Relaxed structures from a DFT study of Ni(acac)2 adsorbed on Al/Ni-terminated NiAl(110) precovered with 11.0 H per nm²

They can include metastable forms and reference structures, such as a clean host or a free molecule. Learned potentials proposed many of the starting structures, and made any amorphous part.

A slab (Al56C10H32Ni57O4, net moment 1 μB), relaxed in rev-vdW-DF2 with the first 56 atoms held:
159
Lattice="14.112 0 0 -4.704 11.6418 0 0 0 25" pbc="T T F"
Ni 0 0 6
Ni 7.056 0 6
Al 4.704 0.832 6
Al 11.76 0.832 6
Ni 2.352 1.663 6
Ni 9.408 1.663 6
Al 0 2.495 6
Al 7.056 2.495 6
Ni 4.704 3.326 6
Ni 11.76 3.326 6
Al 2.352 4.158 6
Al 9.408 4.158 6
Ni 0 4.989 6
Ni 7.056 4.989 6
Al -2.352 5.821 6
Al 4.704 5.821 6
Ni 2.352 6.652 6
Ni 9.408 6.652 6
Al 0 7.484 6
Al 7.056 7.484 6
Ni -2.352 8.316 6
Ni 4.704 8.316 6
Al 2.352 9.147 6
Al 9.408 9.147 6
Ni 0 9.979 6
Ni 7.056 9.979 6
Al -2.352 10.81 6
Al 4.704 10.81 6
Ni 3.528 0 8.037
Ni 10.584 0 8.037
Al 1.176 0.832 8.037
Al 8.232 0.832 8.037
Ni 5.88 1.663 8.037
Ni 12.936 1.663 8.037
Al 3.528 2.495 8.037
Al 10.584 2.495 8.037
Ni 1.176 3.326 8.037
Ni 8.232 3.326 8.037
Al -1.176 4.158 8.037
Al 5.88 4.158 8.037
Ni 3.528 4.989 8.037
Ni 10.584 4.989 8.037
Al 1.176 5.821 8.037
Al 8.232 5.821 8.037
Ni -1.176 6.652 8.037
Ni 5.88 6.652 8.037
Al 3.528 7.484 8.037
Al 10.584 7.484 8.037
Ni 1.176 8.316 8.037
Ni 8.232 8.316 8.037
Al -1.176 9.147 8.037
Al 5.88 9.147 8.037
Ni -3.528 9.979 8.037
Ni 3.528 9.979 8.037
Al 1.176 10.81 8.037
Al 8.232 10.81 8.037
Al 4.697 0.837 10.037
Al 0.013 2.486 10.022
Al 7.063 2.476 10.013
Al 2.383 4.142 10.025
Al 9.404 4.133 10.035
Ni 7.058 4.937 10.032
Al 0.017 7.48 10.005
Al 9.437 9.112 10.026
Al 2.339 9.161 9.988
Ni 0.056 -0.001 10.127
Ni 7.074 0.022 10.068
Al 11.759 0.8 10.077
Ni 9.4 1.661 10.081
Ni 11.755 3.316 10.107
Ni 4.738 3.354 10.089
Ni 0.008 4.972 10.068
Al 11.745 5.807 10.1
Al 4.74 5.851 10.085
Ni 9.382 6.622 10.101
Ni 2.41 6.659 10.052
Al 7.013 7.462 10.067
Ni 4.697 8.379 10.113
Ni 7.075 9.928 10.098
Ni -0.061 9.95 10.144
Al -2.344 10.783 10.147
Al 4.729 10.824 10.117
Ni 2.333 1.623 10.178
Ni -2.309 8.279 10.225
Ni 5.941 1.706 12.044
Ni 12.975 1.727 12.013
Ni 1.201 3.307 12.016
Ni 8.151 3.282 12.048
Al 1.262 5.808 12.012
Ni 1.202 8.318 11.999
Ni 8.231 8.277 12.008
Al 1.138 10.824 12.031
Ni 3.605 0.078 12.148
Al 8.34 0.741 12.15
Al 3.568 2.523 12.097
Al 10.586 2.479 12.108
Al -1.22 4.219 12.104
Al 5.881 4.177 12.113
Ni 3.552 4.996 12.118
Al 8.117 5.78 12.056
Ni -0.973 6.654 12.052
Al 3.541 7.496 12.087
Ni -3.576 9.833 12.085
Ni 3.311 9.957 12.054
Al 8.301 10.763 12.059
Ni 10.332 4.892 12.175
Al 10.622 7.339 12.172
Al 5.85 9.26 12.172
Ni 10.837 0.113 12.444
Al 1.201 0.772 12.4
Ni 5.835 6.791 12.423
Al -1.176 9.138 12.498
H -0.165 2.83 12.915
H 0.086 7.56 12.931
H 5.085 0.619 12.979
H 7.284 2.161 13.003
H 2.173 4.388 12.987
H 9.527 8.749 12.967
H 2.496 8.8 13.004
H 12.329 0.601 13.086
H 9.486 3.743 13.054
H 4.915 5.463 13.086
H 7.388 7.179 13.062
H 9.93 1.073 13.341
H -1.077 5.58 13.26
H 3.236 10.999 13.268
H 10.365 6.008 13.352
H 5.124 7.866 13.359
H 6 10.505 13.451
H 3.215 0.206 13.668
O 0.935 0.705 14.31
Ni -2.476 10.784 14.28
O -1.119 9.266 14.41
H 12.89 2.475 14.89
H 0.948 7.502 14.966
H -0.644 6.755 15.144
C 0 0.75 15.241
O -3.745 9.536 15.158
H 7.75 8.483 15.455
C -0.483 2.116 15.625
H 0.359 2.823 15.613
C 0.033 7.504 15.582
C -0.607 8.859 15.554
C 9.298 9.912 15.716
C 8.877 11.271 15.851
O -1.859 11.555 16.064
C 8.412 8.828 16.27
H 8.048 11.452 16.535
H 13.158 2.104 16.616
H 0.295 7.218 16.607
H 9.019 7.971 16.588
C -0.621 9.618 16.71
C -1.164 10.924 16.901
H 7.778 9.182 17.093
H -0.129 9.171 17.573
H 4.723 0.618 18.077
C -0.873 11.626 18.208
H 2.992 0.64 18.47
H -0.671 10.922 19.024

A slab (Al56C10H32Ni57O4, net moment 1 μB), relaxed in rev-vdW-DF2 with the first 56 atoms held:
159
Lattice="14.112 0 0 -4.704 11.6418 0 0 0 25" pbc="T T F"
Ni 0 0 6
Ni 7.056 0 6
Al 4.704 0.832 6
Al 11.76 0.832 6
Ni 2.352 1.663 6
Ni 9.408 1.663 6
Al 0 2.495 6
Al 7.056 2.495 6
Ni 4.704 3.326 6
Ni 11.76 3.326 6
Al 2.352 4.158 6
Al 9.408 4.158 6
Ni 0 4.989 6
Ni 7.056 4.989 6
Al -2.352 5.821 6
Al 4.704 5.821 6
Ni 2.352 6.652 6
Ni 9.408 6.652 6
Al 0 7.484 6
Al 7.056 7.484 6
Ni -2.352 8.316 6
Ni 4.704 8.316 6
Al 2.352 9.147 6
Al 9.408 9.147 6
Ni 0 9.979 6
Ni 7.056 9.979 6
Al -2.352 10.81 6
Al 4.704 10.81 6
Ni 3.528 0 8.037
Ni 10.584 0 8.037
Al 1.176 0.832 8.037
Al 8.232 0.832 8.037
Ni 5.88 1.663 8.037
Ni 12.936 1.663 8.037
Al 3.528 2.495 8.037
Al 10.584 2.495 8.037
Ni 1.176 3.326 8.037
Ni 8.232 3.326 8.037
Al -1.176 4.158 8.037
Al 5.88 4.158 8.037
Ni 3.528 4.989 8.037
Ni 10.584 4.989 8.037
Al 1.176 5.821 8.037
Al 8.232 5.821 8.037
Ni -1.176 6.652 8.037
Ni 5.88 6.652 8.037
Al 3.528 7.484 8.037
Al 10.584 7.484 8.037
Ni 1.176 8.316 8.037
Ni 8.232 8.316 8.037
Al -1.176 9.147 8.037
Al 5.88 9.147 8.037
Ni -3.528 9.979 8.037
Ni 3.528 9.979 8.037
Al 1.176 10.81 8.037
Al 8.232 10.81 8.037
Al 11.757 0.815 10.043
Al 0.019 2.477 10.018
Al 7.081 2.477 10.03
Ni 9.418 6.664 10.044
Al 7.053 7.48 10.035
Al 2.346 9.138 10.018
Al 9.394 9.146 10.004
Al -2.372 10.814 10.022
Al 4.723 10.782 10.038
Al 4.708 0.805 10.12
Ni 2.378 1.691 10.097
Ni 9.438 1.68 10.069
Ni 4.729 3.269 10.131
Ni 11.803 3.322 10.092
Al 2.403 4.163 10.081
Al 9.451 4.176 10.069
Ni 0.039 4.958 10.088
Ni 7.066 4.958 10.094
Al -2.332 5.813 10.11
Al 4.693 5.784 10.078
Ni 2.33 6.665 10.062
Al -0.021 7.465 10.075
Ni -2.356 8.314 10.067
Ni -0.014 9.971 10.148
Ni 2.353 11.616 10.089
Ni 9.335 11.608 10.134
Ni 4.721 8.283 10.151
Ni 7.067 9.985 10.22
Al 1.108 0.829 12.032
Al 8.297 0.797 12.041
Ni 12.937 1.688 12.045
Ni 8.27 8.325 11.979
Ni 3.485 9.934 12.013
Ni -3.594 9.956 11.991
Ni 6.095 1.698 12.148
Al 10.623 2.471 12.074
Ni 1.197 3.307 12.05
Ni 8.296 3.297 12.085
Al 5.916 4.122 12.101
Al -1.128 4.15 12.087
Al 1.212 5.808 12.085
Al 8.275 5.811 12.066
Ni 5.921 6.6 12.079
Al 3.539 7.445 12.111
Al 10.603 7.445 12.082
Ni 1.189 8.382 12.053
Al -1.194 9.117 12.121
Ni 5.896 11.616 12.074
Al 3.599 2.367 12.172
Al 1.13 10.876 12.163
Ni -1.407 11.546 12.16
Al 5.889 9.115 12.26
Ni 3.526 4.974 12.391
Ni 10.564 4.974 12.379
Ni -1.154 6.69 12.385
Al 8.227 10.818 12.46
H 7.28 7.204 12.917
H 9.606 8.864 12.945
H 4.441 11.027 12.924
H 11.627 1.072 12.97
H -0.108 2.674 12.99
H 0.38 7.162 13.039
H 2.499 8.928 12.986
H -2.286 10.399 13.027
H 6.967 2.841 13.069
H 2.591 3.655 13.06
H 9.665 3.671 13.107
H 5.071 5.433 13.087
H -2 5.331 13.156
H 6.052 0.596 13.33
H 3.33 0.998 13.337
H 9.815 6.05 13.291
H 2.791 6.062 13.3
H -1.913 7.744 13.323
O 8.204 10.754 14.345
H 1.278 0.344 14.732
Ni 6.403 9.839 14.674
H 8.899 2.168 15.102
O 4.821 8.866 15.12
O 7.451 8.197 15.154
O 5.725 11.565 15.235
C 9.14 10.606 15.281
H 2.799 7.473 15.42
C 0.565 0.174 15.558
H -0.081 1.063 15.62
H 1.649 8.842 15.593
C 3.742 9.403 15.557
C 9.237 0.128 15.659
H 9.799 6.513 15.722
C 8.54 8.238 15.786
C 3.545 10.778 15.782
C 2.627 8.445 15.9
C 8.912 1.555 16.02
C 9.33 9.424 15.956
H 2.564 11.086 16.145
C 9.039 6.953 16.393
H 1.146 0.063 16.482
H 7.938 1.651 16.516
H 8.213 6.238 16.491
H 9.703 1.961 16.667
H 10.146 9.385 16.677
H 2.6 8.29 16.991
H 9.52 7.121 17.366

A slab (Al56C10H32Ni57O4, net moment 1 μB), relaxed in rev-vdW-DF2 with the first 56 atoms held:
159
Lattice="14.112 0 0 -4.704 11.6418 0 0 0 25" pbc="T T F"
Ni 0 0 6
Ni 7.056 0 6
Al 4.704 0.832 6
Al 11.76 0.832 6
Ni 2.352 1.663 6
Ni 9.408 1.663 6
Al 0 2.495 6
Al 7.056 2.495 6
Ni 4.704 3.326 6
Ni 11.76 3.326 6
Al 2.352 4.158 6
Al 9.408 4.158 6
Ni 0 4.989 6
Ni 7.056 4.989 6
Al -2.352 5.821 6
Al 4.704 5.821 6
Ni 2.352 6.652 6
Ni 9.408 6.652 6
Al 0 7.484 6
Al 7.056 7.484 6
Ni -2.352 8.316 6
Ni 4.704 8.316 6
Al 2.352 9.147 6
Al 9.408 9.147 6
Ni 0 9.979 6
Ni 7.056 9.979 6
Al -2.352 10.81 6
Al 4.704 10.81 6
Ni 3.528 0 8.037
Ni 10.584 0 8.037
Al 1.176 0.832 8.037
Al 8.232 0.832 8.037
Ni 5.88 1.663 8.037
Ni 12.936 1.663 8.037
Al 3.528 2.495 8.037
Al 10.584 2.495 8.037
Ni 1.176 3.326 8.037
Ni 8.232 3.326 8.037
Al -1.176 4.158 8.037
Al 5.88 4.158 8.037
Ni 3.528 4.989 8.037
Ni 10.584 4.989 8.037
Al 1.176 5.821 8.037
Al 8.232 5.821 8.037
Ni -1.176 6.652 8.037
Ni 5.88 6.652 8.037
Al 3.528 7.484 8.037
Al 10.584 7.484 8.037
Ni 1.176 8.316 8.037
Ni 8.232 8.316 8.037
Al -1.176 9.147 8.037
Al 5.88 9.147 8.037
Ni -3.528 9.979 8.037
Ni 3.528 9.979 8.037
Al 1.176 10.81 8.037
Al 8.232 10.81 8.037
Al 0.028 2.478 10.021
Al 2.369 4.145 10.023
Al 9.424 4.132 10.04
Al 11.747 5.806 10.036
Al -0.004 7.473 10.025
Al 2.331 9.148 9.992
Al 9.423 9.112 10.022
Ni 0.059 0.001 10.118
Ni 7.079 0.009 10.061
Al 11.754 0.792 10.068
Al 4.718 0.856 10.067
Ni 9.382 1.669 10.08
Al 7.039 2.47 10.07
Ni 11.763 3.286 10.085
Ni 4.72 3.39 10.079
Ni 7.088 4.942 10.068
Ni 0.006 4.975 10.068
Al 4.743 5.864 10.069
Ni 2.383 6.647 10.075
Ni 9.383 6.607 10.1
Al 7.022 7.458 10.086
Ni 4.692 8.381 10.118
Ni 7.058 9.931 10.098
Al -2.337 10.799 10.124
Al 4.725 10.824 10.11
Ni 2.354 1.638 10.178
Ni -2.315 8.309 10.175
Ni -0.049 9.953 10.151
Ni 12.997 1.67 12.008
Ni 3.513 5.04 12.044
Al 1.19 5.802 12.041
Ni -1.167 6.595 12.039
Ni 1.169 8.302 12.014
Ni 8.248 8.255 12.044
Ni 3.324 9.949 12.041
Al 1.153 10.812 12.033
Al 8.302 10.758 12.034
Ni 3.593 0.047 12.126
Al 8.357 0.734 12.146
Al 3.571 2.537 12.099
Al 10.615 2.455 12.092
Ni 1.21 3.314 12.055
Ni 8.238 3.31 12.056
Al -1.159 4.135 12.05
Al 5.906 4.197 12.103
Ni 10.587 4.924 12.128
Al 8.234 5.776 12.116
Al 10.585 7.415 12.116
Al 3.535 7.497 12.09
Ni -3.556 9.869 12.055
Al 5.841 9.238 12.173
Ni 5.917 1.752 12.292
Ni 10.85 0.081 12.444
Al 1.222 0.782 12.409
Ni 5.849 6.762 12.409
Al -1.196 9.118 12.456
H -0.145 2.753 12.931
H 0.173 7.235 12.884
H 7.438 2.091 13.032
H 9.584 3.857 13.016
H 2.222 4.36 12.987
H 4.902 5.451 13.047
H -2.17 5.558 13.001
H 2.481 8.808 12.995
H 9.153 9.34 12.967
H 5.164 0.471 13.056
H 12.351 0.56 13.096
H 7.394 7.154 13.079
H 9.966 1.058 13.338
H 5.136 2.744 13.274
H 3.259 10.982 13.255
H 5.137 7.837 13.352
H 6.022 10.473 13.456
H 3.21 0.205 13.641
O 0.956 0.653 14.32
Ni -2.44 10.743 14.258
O -1.097 9.2 14.364
H 12.895 2.391 14.905
H -0.835 6.656 15.038
H 0.822 7.274 15.012
O -3.693 9.48 15.142
C 0.033 0.688 15.262
H 7.824 8.407 15.51
C -0.662 8.738 15.518
C -0.472 2.048 15.641
H 0.358 2.768 15.626
C -0.137 7.335 15.552
C 9.367 9.848 15.736
C 8.94 11.204 15.887
O -1.777 11.491 16.035
C 8.502 8.758 16.31
H 13.169 2.032 16.632
H 0.017 7.002 16.585
H 9.123 7.905 16.613
H 8.122 11.375 16.589
C -0.649 9.488 16.68
C -1.11 10.827 16.869
H 7.886 9.105 17.149
H -0.208 9.003 17.55
H 4.864 0.454 18.025
C -0.766 11.517 18.168
H 3.141 0.58 18.435
H -0.597 10.805 18.986

A slab (Al56C10H32Ni57O4, net moment 1.1 μB), relaxed in rev-vdW-DF2 with the first 56 atoms held:
159
Lattice="14.112 0 0 -4.704 11.6418 0 0 0 25" pbc="T T F"
Ni 0 0 6
Ni 7.056 0 6
Al 4.704 0.832 6
Al 11.76 0.832 6
Ni 2.352 1.663 6
Ni 9.408 1.663 6
Al 0 2.495 6
Al 7.056 2.495 6
Ni 4.704 3.326 6
Ni 11.76 3.326 6
Al 2.352 4.158 6
Al 9.408 4.158 6
Ni 0 4.989 6
Ni 7.056 4.989 6
Al -2.352 5.821 6
Al 4.704 5.821 6
Ni 2.352 6.652 6
Ni 9.408 6.652 6
Al 0 7.484 6
Al 7.056 7.484 6
Ni -2.352 8.316 6
Ni 4.704 8.316 6
Al 2.352 9.147 6
Al 9.408 9.147 6
Ni 0 9.979 6
Ni 7.056 9.979 6
Al -2.352 10.81 6
Al 4.704 10.81 6
Ni 3.528 0 8.037
Ni 10.584 0 8.037
Al 1.176 0.832 8.037
Al 8.232 0.832 8.037
Ni 5.88 1.663 8.037
Ni 12.936 1.663 8.037
Al 3.528 2.495 8.037
Al 10.584 2.495 8.037
Ni 1.176 3.326 8.037
Ni 8.232 3.326 8.037
Al -1.176 4.158 8.037
Al 5.88 4.158 8.037
Ni 3.528 4.989 8.037
Ni 10.584 4.989 8.037
Al 1.176 5.821 8.037
Al 8.232 5.821 8.037
Ni -1.176 6.652 8.037
Ni 5.88 6.652 8.037
Al 3.528 7.484 8.037
Al 10.584 7.484 8.037
Ni 1.176 8.316 8.037
Ni 8.232 8.316 8.037
Al -1.176 9.147 8.037
Al 5.88 9.147 8.037
Ni -3.528 9.979 8.037
Ni 3.528 9.979 8.037
Al 1.176 10.81 8.037
Al 8.232 10.81 8.037
Al 4.734 0.813 10.029
Al 11.783 0.811 10.016
Ni 7.068 4.999 10.045
Al 4.699 5.812 10.032
Al -0.005 7.473 10.018
Al 7.045 7.481 10.001
Al 2.371 9.118 10.041
Al 9.392 9.145 10.022
Al 4.703 10.787 10.045
Ni 0.026 0.018 10.097
Ni 7.086 0.01 10.079
Ni 2.383 1.603 10.13
Ni 9.454 1.649 10.085
Al 0.055 2.494 10.081
Al 7.104 2.509 10.069
Ni 4.717 3.292 10.096
Ni 11.807 3.291 10.087
Al 2.344 4.119 10.081
Al 9.432 4.144 10.113
Ni -0.02 4.996 10.068
Al 11.74 5.797 10.075
Ni 2.365 6.616 10.149
Ni 9.404 6.649 10.066
Ni -2.363 8.305 10.147
Ni 6.993 9.945 10.134
Ni 0.008 9.957 10.091
Al -2.346 10.781 10.115
Ni 4.717 8.316 10.218
Ni 10.593 0.025 12.037
Ni 5.923 6.646 11.965
Ni -1.163 6.711 12.05
Ni 1.132 8.266 12.009
Ni 8.165 8.291 11.991
Al 8.168 10.801 12.04
Ni 3.73 0.036 12.135
Al 8.282 0.807 12.074
Ni 5.947 1.629 12.082
Ni 12.957 1.641 12.052
Al 3.569 2.458 12.101
Al 10.634 2.483 12.089
Al -1.143 4.134 12.093
Al 5.928 4.144 12.065
Ni 3.574 4.937 12.087
Al 1.19 5.777 12.119
Al 8.252 5.781 12.084
Al 10.569 7.45 12.118
Ni 3.537 9.942 12.083
Al 1.235 10.778 12.075
Al 1.253 0.703 12.168
Al 3.538 7.446 12.25
Al -1.219 9.209 12.152
Ni -3.761 9.882 12.161
Ni 1.176 3.311 12.39
Ni 8.213 3.315 12.381
Ni 10.602 5.028 12.38
Al 5.869 9.14 12.438
H 4.938 5.56 12.922
H 7.238 7.204 12.943
H 2.111 9.387 12.93
H 11.92 0.62 12.989
H -1.975 5.497 13.035
H 0.155 7.237 12.977
H 9.484 8.723 13.021
H 4.582 11.061 12.951
H 4.619 1.164 13.064
H 0.246 1.995 13.052
H 7.315 2.006 13.095
H 9.753 3.675 13.149
H 2.725 3.767 13.089
H 0.443 4.395 13.305
H 7.459 4.378 13.303
H 9.849 6.083 13.32
H -1.034 10.577 13.312
H -3.757 10.98 13.337
O 5.769 9.064 14.309
Ni 3.78 8.514 14.59
H 8.36 9.87 14.773
O 4.457 6.728 15.136
O 2.021 7.925 15.158
O 3.506 10.352 15.209
H -0.351 7.104 15.329
C 6.614 8.742 15.285
H 7.846 1.206 15.43
C 1.072 8.712 15.493
H 6.459 4.615 15.645
H -1.094 8.709 15.649
C 7.644 9.775 15.608
C 1.171 10.117 15.598
C 2.376 10.841 15.555
H 7.153 10.753 15.729
H 6.101 1.117 15.85
C 5.54 6.539 15.753
C 6.547 7.541 15.949
C -0.236 8.055 15.864
H 0.268 10.659 15.88
C 7.084 0.646 15.988
C 5.777 5.163 16.32
H 4.83 4.613 16.38
H 8.206 9.522 16.516
H 7.321 7.335 16.689
H -0.236 7.841 16.945
H 7.346 0.701 17.058
H 6.26 5.207 17.306

A slab (Al56C10H32Ni57O4), relaxed in rev-vdW-DF2 with the first 56 atoms held:
159
Lattice="14.112 0 0 -4.704 11.6418 0 0 0 25" pbc="T T F"
Ni 0 0 6
Ni 7.056 0 6
Al 4.704 0.832 6
Al 11.76 0.832 6
Ni 2.352 1.663 6
Ni 9.408 1.663 6
Al 0 2.495 6
Al 7.056 2.495 6
Ni 4.704 3.326 6
Ni 11.76 3.326 6
Al 2.352 4.158 6
Al 9.408 4.158 6
Ni 0 4.989 6
Ni 7.056 4.989 6
Al -2.352 5.821 6
Al 4.704 5.821 6
Ni 2.352 6.652 6
Ni 9.408 6.652 6
Al 0 7.484 6
Al 7.056 7.484 6
Ni -2.352 8.316 6
Ni 4.704 8.316 6
Al 2.352 9.147 6
Al 9.408 9.147 6
Ni 0 9.979 6
Ni 7.056 9.979 6
Al -2.352 10.81 6
Al 4.704 10.81 6
Ni 3.528 0 8.037
Ni 10.584 0 8.037
Al 1.176 0.832 8.037
Al 8.232 0.832 8.037
Ni 5.88 1.663 8.037
Ni 12.936 1.663 8.037
Al 3.528 2.495 8.037
Al 10.584 2.495 8.037
Ni 1.176 3.326 8.037
Ni 8.232 3.326 8.037
Al -1.176 4.158 8.037
Al 5.88 4.158 8.037
Ni 3.528 4.989 8.037
Ni 10.584 4.989 8.037
Al 1.176 5.821 8.037
Al 8.232 5.821 8.037
Ni -1.176 6.652 8.037
Ni 5.88 6.652 8.037
Al 3.528 7.484 8.037
Al 10.584 7.484 8.037
Ni 1.176 8.316 8.037
Ni 8.232 8.316 8.037
Al -1.176 9.147 8.037
Al 5.88 9.147 8.037
Ni -3.528 9.979 8.037
Ni 3.528 9.979 8.037
Al 1.176 10.81 8.037
Al 8.232 10.81 8.037
Al 11.766 0.81 10.044
Al 0.019 2.475 10.031
Al 7.09 2.475 10.032
Al 7.055 7.463 10.041
Al 2.354 9.146 10.033
Al 9.401 9.138 10.017
Al -2.36 10.797 10.032
Al 4.715 10.784 10.04
Al 4.715 0.802 10.12
Ni 2.372 1.673 10.107
Ni 9.45 1.667 10.078
Ni 4.73 3.268 10.134
Ni 11.808 3.306 10.093
Al 2.404 4.156 10.083
Al 9.457 4.169 10.068
Ni 0.041 4.95 10.1
Ni 7.069 4.959 10.093
Al -2.332 5.804 10.112
Al 4.7 5.78 10.091
Ni 2.338 6.668 10.068
Ni 9.417 6.671 10.053
Al -0.018 7.461 10.075
Ni -2.355 8.307 10.08
Ni 4.702 8.267 10.11
Ni 7.049 9.958 10.103
Ni 2.367 11.619 10.102
Ni 9.385 11.625 10.087
Ni -0.01 9.965 10.158
Ni 8.237 8.339 12.047
Ni 1.2 8.378 12.05
Ni -3.603 9.959 12.043
Al 1.112 0.808 12.067
Al 8.321 0.794 12.066
Ni 6.109 1.69 12.148
Ni 12.933 1.655 12.099
Al 10.635 2.46 12.093
Ni 1.194 3.297 12.058
Ni 8.304 3.296 12.084
Al -1.133 4.129 12.111
Al 5.929 4.118 12.101
Al 1.213 5.797 12.093
Al 8.275 5.811 12.065
Ni 5.941 6.612 12.14
Al 3.549 7.44 12.113
Al 10.599 7.452 12.096
Al 5.888 9.103 12.12
Ni 3.538 9.926 12.072
Al 8.212 10.791 12.113
Ni 5.896 11.598 12.116
Al 3.614 2.361 12.171
Al -1.186 9.117 12.153
Al 1.145 10.87 12.16
Ni -1.406 11.543 12.165
Ni 10.558 4.977 12.336
Ni 3.539 4.971 12.39
Ni -1.164 6.696 12.36
H 11.904 0.612 13.026
H 0.168 2.277 13.006
H 2.611 3.655 13.049
H 0.374 7.165 13.014
H 7.283 7.24 13.004
H 2.52 8.903 13.003
H 9.579 8.879 12.983
H 4.528 11.002 13.015
H 6.978 2.832 13.069
H 9.656 3.689 13.088
H -2.026 5.345 13.12
H 5.09 5.42 13.107
H -2.275 10.403 13.055
H 6.037 0.589 13.33
H 3.309 1.004 13.338
H 2.792 6.049 13.297
H 9.818 6.057 13.254
H -1.894 7.705 13.361
H -4.129 11.061 15.144
H 0.837 3.962 15.21
H 1.483 10.432 15.333
H 9.212 4.591 15.476
H 2.891 9.356 15.635
H 8.403 10.407 15.702
H 7.819 5.687 15.783
Ni -1.695 7.504 15.789
C 0.948 8.417 15.85
O -0.298 8.708 15.753
O -2.748 9.018 15.791
H 2.342 4.625 15.919
O -0.636 5.995 15.855
C 0.646 5.978 15.914
O 11.021 6.306 15.908
C 1.463 7.115 15.91
C 9.262 7.91 15.911
H 8.182 8.048 15.938
C 10.082 9.043 15.855
C 1.868 9.605 15.945
C 9.485 10.424 15.89
C 1.249 4.601 16.006
C 9.774 6.607 15.951
H 2.543 6.984 15.972
C 8.844 5.43 16.083
H 9.666 10.874 16.879
H 0.968 4.146 16.968
H 1.893 9.952 16.991
H 8.827 5.098 17.134

A slab (Al56C10H32Ni57O4), relaxed in rev-vdW-DF2 with the first 56 atoms held:
159
Lattice="14.112 0 0 -4.704 11.6418 0 0 0 30" pbc="T T F"
Ni 0 0 6
Ni 7.056 0 6
Al 4.704 0.832 6
Al 11.76 0.832 6
Ni 2.352 1.663 6
Ni 9.408 1.663 6
Al 0 2.495 6
Al 7.056 2.495 6
Ni 4.704 3.326 6
Ni 11.76 3.326 6
Al 2.352 4.158 6
Al 9.408 4.158 6
Ni 0 4.989 6
Ni 7.056 4.989 6
Al -2.352 5.821 6
Al 4.704 5.821 6
Ni 2.352 6.652 6
Ni 9.408 6.652 6
Al 0 7.484 6
Al 7.056 7.484 6
Ni -2.352 8.316 6
Ni 4.704 8.316 6
Al 2.352 9.147 6
Al 9.408 9.147 6
Ni 0 9.979 6
Ni 7.056 9.979 6
Al -2.352 10.81 6
Al 4.704 10.81 6
Ni 3.528 0 8.037
Ni 10.584 0 8.037
Al 1.176 0.832 8.037
Al 8.232 0.832 8.037
Ni 5.88 1.663 8.037
Ni 12.936 1.663 8.037
Al 3.528 2.495 8.037
Al 10.584 2.495 8.037
Ni 1.176 3.326 8.037
Ni 8.232 3.326 8.037
Al -1.176 4.158 8.037
Al 5.88 4.158 8.037
Ni 3.528 4.989 8.037
Ni 10.584 4.989 8.037
Al 1.176 5.821 8.037
Al 8.232 5.821 8.037
Ni -1.176 6.652 8.037
Ni 5.88 6.652 8.037
Al 3.528 7.484 8.037
Al 10.584 7.484 8.037
Ni 1.176 8.316 8.037
Ni 8.232 8.316 8.037
Al -1.176 9.147 8.037
Al 5.88 9.147 8.037
Ni -3.528 9.979 8.037
Ni 3.528 9.979 8.037
Al 1.176 10.81 8.037
Al 8.232 10.81 8.037
Al 2.349 4.154 10.026
Al 9.406 4.152 10.027
Al 4.703 5.814 10.041
Al 11.76 5.811 10.039
Al 0.007 7.463 10.048
Al 7.062 7.463 10.047
Al 2.376 9.125 10.039
Al 9.433 9.12 10.039
Al 4.721 0.821 10.114
Al 11.779 0.818 10.114
Ni 2.351 1.672 10.071
Ni 9.406 1.672 10.063
Al -0.015 2.461 10.074
Al 7.038 2.465 10.075
Ni 4.687 3.323 10.082
Ni 11.749 3.325 10.086
Ni -0.007 4.959 10.121
Ni 7.053 4.963 10.116
Ni 2.347 6.647 10.11
Ni 9.402 6.639 10.112
Ni -2.329 8.308 10.107
Ni 4.725 8.313 10.112
Ni 0.042 9.963 10.109
Ni 7.096 9.959 10.102
Al -2.304 10.809 10.074
Al 4.751 10.811 10.077
Ni -4.668 11.596 10.091
Ni 2.384 11.596 10.096
Al 1.219 0.793 12.09
Al 8.277 0.799 12.085
Al 3.559 2.465 12.109
Al 10.608 2.464 12.101
Ni 1.205 3.353 12.055
Ni 8.26 3.35 12.052
Al -1.176 4.135 12.122
Al 5.877 4.135 12.114
Ni 3.495 4.982 12.052
Ni 10.551 4.992 12.06
Al 1.17 5.816 12.124
Al 8.225 5.808 12.13
Ni -1.194 6.615 12.112
Ni 5.872 6.611 12.109
Al 3.539 7.456 12.111
Al 10.592 7.456 12.104
Ni 1.2 8.298 12.1
Ni 8.242 8.299 12.095
Al -1.139 9.102 12.098
Al 5.92 9.109 12.105
Ni -3.505 9.941 12.087
Ni 3.555 9.931 12.093
Al 1.222 10.773 12.107
Al 8.278 10.771 12.102
Ni 5.92 1.682 12.363
Ni 12.969 1.696 12.361
Ni -1.175 11.635 12.364
Ni 5.876 11.639 12.363
H 0.392 2.152 13.035
H 7.444 2.151 13.04
H 2.552 3.891 12.997
H 9.599 3.892 12.992
H -2.227 5.567 13.008
H 4.55 5.985 13.009
H 0.127 7.289 13.012
H 7.19 7.276 13.014
H 9.548 8.947 13.01
H 2.221 9.344 13.028
H 12.13 0.356 13.139
H -2.105 10.351 13.076
H 4.946 10.352 13.08
H 5.08 0.345 13.153
H 2.801 1.062 13.295
H 9.855 1.068 13.293
H 5.178 2.75 13.301
H 12.238 2.758 13.311
H -1.702 7.801 15.317
H 13.773 0.657 15.432
H 10.621 7.823 15.374
H 9.943 10.095 15.405
H 0.84 1.929 15.871
C -2.578 7.97 15.965
C 0.314 1.031 16.229
C -3.418 10.344 16.154
C -2.513 9.354 16.555
C 1.315 0.001 16.677
H -2.533 7.221 16.768
H -0.302 1.339 17.087
O -1.577 9.521 17.418
O 2.148 0.418 17.559
Ni -1.203 11.077 18.324
O 0.157 10.095 19.076
O 3.87 0.987 19.237
H 2.618 9.181 19.457
H 4.943 3.289 19.852
C 1.021 10.526 19.92
C 4.829 1.163 20.069
C 2.046 9.505 20.338
C 5.76 0.185 20.436
C 4.895 2.546 20.661
H 1.537 8.616 20.737
H 6.539 0.444 21.15
H 2.736 9.901 21.092
H 3.974 2.745 21.228
H 5.76 2.669 21.322
